Simulation summary

Crystal & System & Method & Remark & ΔE‡_elec(gas) contribution to ΔG‡ (25 °C) [kJ/mol] & Continuum solvation contribution to the Gibbs energy of activation at 25 °C [kJ/mol] & Zero-point vibrational energy (ZPVE) contribution to the Gibbs energy of activation at 25 °C [kJ/mol] & Thermal enthalpy part of the Gibbs energy barrier at 25 °C [kJ/mol] & Entropic component of the activation free energy (−TΔS, 25 °C) [kJ/mol] \\
\hline
the aqueous oxidation of the Si-H bond of SiH(GeH3)2-H (a cluster model of SiGe) by H2O2 with HF & 3 further explicit waters, etchant at 1 mol/L, its parts already together, multistep oxidation & ωB97M-V/SMD//B3LYP-D4 & this method missed its lab check & 123.1 & -23.3 & -4.1 & 1.9 & 47.5 \\
the aqueous cleavage of the Ge-Ge bond of Ge(OH)2-Ge on an edge of a ten-atom cage cut from germanium and capped with H, as on a (100) face (a cluster model of germanium) by F⁻ & 3 further explicit waters, etchant at 1 mol/L, associative path & ωB97M-V/SMD//B3LYP-D4 & this method missed its lab check; ωB97M-V's barriers for Ge and SiGe are far above those from measured etch rates & -65.8 & 128.0 & -3.0 & -3.8 & 67.2 \\
the aqueous cleavage of the Ge-Ge bond of GeH(OH)2-GeH3 (a cluster model of germanium) by OH⁻ with N(CH3)4⁺ & 3 further explicit waters, etchant at 1 mol/L, its parts already together, associative path & ωB97M-V/SMD//B3LYP-D4 & this method missed its lab check; ωB97M-V's barriers for Ge and SiGe are far above those from measured etch rates & -96.3 & 107.4 & -1.5 & -1.8 & 58.1 \\
aqueous-phase F⁻ attack that cleaves the Si–N bond of the SiN_x model cluster Si(NH2)2(OH)-NHSiH3 & 2 added explicit waters, c(etchant) = 1 mol/L, along the associative path & ωB97M-V/SMD//B3LYP-D4 & this method missed its lab check; ωB97M-V's Si-N barriers are far below those from measured etch rates & -69.7 & 66.6 & 6.1 & -5.3 & 62.9 \\
Si–O bond cleavage in water of the SiON model cluster Si(NH2)2(OH)–OSiH3 by F⁻ accompanied by NH4⁺ & 1 M pre-complexed etchant, +3 explicit H2O, associative route & ωB97M-V/SMD//B3LYP-D4 & this method missed its lab check; probably overstates the barrier, as another protonated group would leave first & 178.1 & -90.1 & -11.4 & 1.7 & -5.0 \\
Si–Ge bond cleavage in SiH(GeH3)2-GeH3 (a cluster model of SiGe) by NH2O⁻ in aqueous solution & 3 added explicit waters, c(etchant) = 1 mol/L, along the associative path & ωB97M-V/SMD//B3LYP-D4 & this method missed its lab check; ωB97M-V's barriers for Ge and SiGe are far above those from measured etch rates & -44.7 & 63.7 & -9.8 & 2.2 & 49.8 \\
the aqueous cleavage of the Si-C bond of SiH-CH2 at a corner of the cage Si4(CH2)6, whose other corners bear H (a cluster model of SiC) by acid hydrolysis with H3O⁺ & 3 further explicit waters, etchant at 1 mol/L, dissociative path & ωB97M-V/SMD//B3LYP-D4 & this method missed its lab check; probably too high, as the hydronium must stay beside the bond & 98.9 & 14.9 & 5.2 & 3.8 & 46.1 \\
the aqueous cleavage of the Ge-O bond of GeH(SiH3)2-OH (a cluster model of SiGe) by HF2⁻ & 3 further explicit waters, etchant at 1 mol/L, associative path & ωB97M-V/SMD//B3LYP-D4 & this method missed its lab check & -17.9 & 13.6 & -3.0 & 1.1 & 50.0 \\
Ge–Ge bond scission by HF2⁻ in water for the germanium model cluster Ge(GeH3)(OH)2–GeH3 & direct mechanism with no adduct intermediate, 2 additional explicit waters, etchant concentration 1 mol/L & ωB97M-V/SMD//B3LYP-D4 & this method missed its lab check; ωB97M-V's barriers for Ge and SiGe are far above those from measured etch rates & -12.6 & 97.8 & -10.2 & 0.3 & 49.4 \\
aqueous oxidation of the Si-Si bond of SiH(OSiH3)2-SiH3 (a cluster model of silicon's native oxide) by H2SO5 & 3 extra waters included explicitly, relative to the preassociated etchant at 1 M, single-step oxidation path & ωB97M-V/SMD//B3LYP-D4 & this method missed its lab check & 18.4 & 25.2 & -4.8 & -0.5 & 58.3 \\
breaking of the zinc–oxygen bond by aqueous HF2⁻ in the Zn(OH)(H2O)2–OGa(OH)2(H2O) cluster model of indium, gallium, zinc or tin oxide (for example IGZO or ITO) & with 3 extra explicit water molecules and 1 M etchant, route where the new group first attaches to the metal & ωB97M-V/SMD//B3LYP-D4 & this method missed its lab check; another path, with a much lower barrier, may be taken instead; rough, as its top isn't a saddle; the metal has fewer neighbors than in many solids, so may react far more easily than its film; the metal may hold too few waters; ωB97M-V's barriers on metals are below measured ones; forms with a further bridge, which can be much lower, were left out & 4.4 & 3.1 & 10.1 & -6.2 & 13.0 \\
H3O⁺-assisted cleavage of the Sn–O bond by HF in water for the SnF3-OSn(OH)3 cluster model of SnO2 & extra explicit H2O: 3, etchant: 1 mol/L, preassociated, pathway: metal binds incoming ligand first & ωB97M-V/SMD//B3LYP-D4 & this method missed its lab check; the metal has fewer neighbors than in many solids, so may react far more easily than its film; the metal may hold too few waters; ωB97M-V's barriers on metals are below measured ones; forms with a further bridge, which can be much lower, were left out & -1.5 & 70.7 & -6.2 & 1.8 & -4.6 \\